Within r²SCAN+rVV10, substitutional Ag on the Te site in freestanding 2H-MoTe2 monolayer (remark: a lower bound, as the guest's own compounds aren't counted; not checked against measurements) is found to have a neutral defect formation energy (Mo-rich, Ag from fcc Ag) of 2.39 eV and a neutral defect formation energy (Te-rich, Ag from fcc Ag) of 2.72 eV.
Within rev-vdW-DF2, the Zr_Mo-V_Se defect pair in a free-standing 2H-MoSe2 monolayer (remark: not checked against measurements) is found to have a formation energy when neutral (from hcp Zr, bcc Mo and solid Se) of 1.92 eV.
Within HSE06, a single Au atom adsorbed on a free-standing 2H-MoS2 monolayer at +4% biaxial strain (remark: not checked against measurements) is found to have a neutral defect formation energy referenced to fcc Au of 2.44 eV.
Within rev-vdW-DF2, substitutional Co on the S site in freestanding 2H-WS2 monolayer (remark: a lower bound, as the guest's own compounds aren't counted; not checked against measurements) is found to have a formation energy of the neutral defect (W-rich, Co from hcp Co) of 2.98 eV and a formation energy of the neutral defect (S-rich, Co from hcp Co) of 4.23 eV.
substitutional Re on the W site in freestanding 2H-WSe2 monolayer was studied in HSE06 (remark: a hybrid suits the metal reservoir poorly; a lower bound, as the guest's own compounds aren't counted; not checked against measurements), where its formation energy of the neutral defect (W-rich, Re from hcp Re) equals 1.50 eV and its formation energy of the neutral defect (Se-rich, Re from hcp Re) equals -0.45 eV.
W_N in free-standing monolayer h-BN was studied in HSE06 (remark: depends on the cell's size; not checked against measurements), where its formation energy when neutral (from bcc W and N2 gas) equals 11.36 eV.
Within r²SCAN+rVV10, Re_W in free-standing monolayer Janus 2H-WSSe (remark: not checked against measurements) is found to have a defect formation energy in the neutral charge state, with chemical potentials set by hcp Re and bcc W of 1.70 eV.
Within r²SCAN+rVV10, Se_i (within the layer) in free-standing single-layer InSe (remark: not checked against measurements) is found to have a formation energy in the neutral charge state (μ_Se from bulk Se) of 0.04 eV, a formation energy of the neutral defect under In-rich conditions of 1.24 eV and a formation energy of the neutral defect under Se-rich conditions of 0.04 eV.
Within rev-vdW-DF2, Sb on S's site in free-standing monolayer 1T-SnS2 (remark: a lower bound, as the guest's own compounds aren't counted; not checked against measurements) is found to have a formation energy of the neutral defect (Sn-rich, Sb from solid Sb) of 1.56 eV and a formation energy of the neutral defect (S-rich, Sb from solid Sb) of 2.12 eV.
F adsorbed on free-standing monolayer 1T-HfS2 was studied in rev-vdW-DF2 (remark: depends on the cell's size; not checked against measurements), where its formation energy of the neutral defect relative to gas-phase F2 equals -1.81 eV.